Calculated properties

| formula | case | method | remark | desorption energy (E_des) of the etch product [eV] |
|---|---|---|---|---|
| (0001) LaF3 | reaction La(tfac)* + 2 F* → La vacancy + LaF2(tfac)(g) (tfac = trifluoroacetylacetonate) at a top La atom (originally bonded to 9 F), 1.33 nm² surface cell | r²SCAN+rVV10 | not checked against measurements | 6.10 |
| ZrF4(-111) in the β phase | reaction ZrI2* + 2 F* → Zr vacancy + ZrF2I2(g) at a top Zr atom (originally bonded to 6 F), 1.80 nm² surface cell | ωB97M-V//r²SCAN+rVV10 | not checked against measurements | 2.13 |
| surface-fluorinated monoclinic HfO2(-111) (F coverage: 18.3 atoms/nm²) | reaction Hf(THF)* + 4 F* → Hf vacancy + HfF4(THF)(g) at a top Hf atom (originally bonded to 6 F; already out on the surface, 6.3 Å from its lattice site), rebuilt surface, 1.31 nm² simulation cell | r²SCAN+rVV10 | not checked against measurements; a state may be metastable; the surface has many rebuilt forms, and lower ones may exist; the surface is metastable, as it has a lower form | 3.24 |
| (110) MgF2 | reaction Mg(tfac)* + F* → Mg vacancy + MgF(tfac)(g) (tfac = trifluoroacetylacetonate) at a top Mg atom (originally bonded to 5 F), 1.58 nm² surface cell | HSE06-D3(BJ)//r²SCAN+rVV10 | not checked against measurements | 5.61 |
| bixbyite-structure In2O3(111) fluorinated to 3.4 F per nm² | reaction InI3* → In vacancy + InI3(g) at a top In atom (originally bonded to 3 O and 3 F), 1.78 nm² surface cell | r²SCAN+rVV10 | not checked against measurements; a state may be metastable | 5.07 |
| amorphous-state HfOF2 | reaction HfI* + 3 F* → Hf vacancy + HfF3I(g) at a top Hf atom (originally bonded to 6 F), 1.39 nm² surface cell | RPBE//r²SCAN+rVV10 | not checked against measurements; one site of one small amorphous model | 0.62 |
| Co(0001) with a single adatom | reaction Co(hfac)* → Co(hfac)(g) at the added Co atom (originally bonded to 3 Co), 1.31 nm² surface cell | r²SCAN+rVV10 | not checked against measurements; a state may be metastable | 4.05 |
| (10-10) LaCl3 | reaction La(SCH3)* + 2 Cl* → La vacancy + LaCl2(SCH3)(g) at a top La atom (originally bonded to 8 Cl), 1.96 nm² surface cell | r²SCAN+rVV10 | not checked against measurements | 5.36 |
| clean β-Ga2O3(010) surface | reaction GaCl3(PEt3)* + 3 H* (on O) → Ga vacancy holding 3 H + GaCl3(PEt3)(g) at a top Ga atom (originally bonded to 3 O), 1.37 nm² surface cell | HSE06-D3(BJ)//r²SCAN+rVV10 | not checked against measurements; a state may be metastable; the surface is metastable, as it has a lower form | 3.26 |
| β-phase ZrF4(100) with a single added ZrF4 unit | reaction Zr(CO)2* + 4 F* → ZrF4(CO)2(g) at the added Zr atom (originally bonded to 6 F), 1.54 nm² surface cell | ωB97M-V//r²SCAN+rVV10 | not checked against measurements | 2.30 |
| clean (110) facet of rutile-structured GeO2 | reaction Ge(HCOO)4* + 4 H* (on O) → Ge vacancy holding 4 H + Ge(HCOO)4(g) at a top Ge atom (originally bonded to 5 O), 1.43 nm² surface cell | rev-vdW-DF2//r²SCAN+rVV10 | not checked against measurements; a state may be metastable; sensitive to the slab's thickness | 2.15 |
| (11-20) surface of α-AlF3 | reaction Al(C2H5)3* → Al vacancy + Al(C2H5)3(g) at a top Al atom (originally bonded to 5 F), 1.39 nm² surface cell | r²SCAN+rVV10 | not checked against measurements; a state may be metastable | 2.48 |
| YF3(010) with an extra YF3 formula unit | reaction Y(CH3)2* + F* → YF(CH3)2(g) at the added Y atom (originally bonded to 6 F), 1.66 nm² surface cell | HSE06-D3(BJ)//r²SCAN+rVV10 | not checked against measurements | 3.04 |
| (100) AgCl | reaction Ag(py)* + Cl* → Ag vacancy + AgCl(py)(g) (py = pyridine) at a top Ag atom (originally bonded to 4 Cl), 1.81 nm² surface cell | r²SCAN+rVV10 | not checked against measurements; the whole slab distorted, so it may not be the real surface | 2.41 |
| SnF4(001) | reaction SnBr2* + 2 F* → Sn vacancy + SnF2Br2(g) at a top Sn atom (originally bonded to 6 F), 1.65 nm² cell | r²SCAN+rVV10 | not checked against measurements; a state may be metastable | 3.26 |